DFT results

With LDA, we obtain for tetragonal CuCdS2 in P-4m2 an elastic Debye temperature of 197.8 K.
In the lab, Si (phase not stated) shows a Debye temperature of 658 K (1 to 100 K, calorimetric). Calculations on elemental silicon-XII with PBE (remark: doubtful) yield an elastic Debye temperature of 620.2 K.
With MACE-MPA-0 (machine-learned potential), we obtain for monoclinic MnZnS2 in Cm an elastic Debye temperature of 262.5 K.
With PBEsol, we obtain for trigonal GaAl2P3 in P3m1 an elastic Debye temperature of 489.6 K.
With PBE, we obtain for rhombohedral GaVC2 in R3m an elastic Debye temperature of 523.7 K.
With LDA, we obtain for GaAlSb2 in P-4m2 an elastic Debye temperature of 272.5 K.
Calculations on tetragonal NbTiN2 in P4/mmm (in the unit cell of HfTiN2) with r2SCAN yield an elastic Debye temperature of 722.6 K.
Calculations on tetragonal TaMoC2 in P4/mmm with r2SCAN yield an elastic Debye temperature of 615.3 K.
Calculations on tetragonal ordered In0.5Ga0.5Se in P4/mmm with LDA yield an elastic Debye temperature of 239.8 K.
In experiments on BaSnO3 (Pm-3m), the Debye temperature is 497 K (single crystal, calorimetric, flux-grown, undoped). Calculations on orthorhombic barium metastannate (BaSnO3) in Cmmm (in the unit cell of PbSnO3) with PBE yield an elastic Debye temperature of 498.3 K.
Experiment gives CdO (Fm-3m) a Debye temperature of 450 K. Calculations on wurtzite cadmium monoxide with PBE yield an elastic Debye temperature of 227.5 K.
Calculations on SiGe3 in P-4m2 with r2SCAN+rVV10 yield an elastic Debye temperature of 420.0 K.
Calculations on orthorhombic ZnInAlO4 in Imma with r2SCAN yield an elastic Debye temperature of 564.8 K.
Calculations on monoclinic GaB3PSb2As in Pm with PET-OMat-S (machine-learned potential) yield an elastic Debye temperature of 431.9 K.
Calculations on α′-CoFe with r2SCAN+rVV10 yield an elastic Debye temperature of 547.0 K.
With LDA, we obtain for BaLiTeF in P4/nmm an elastic Debye temperature of 250.3 K.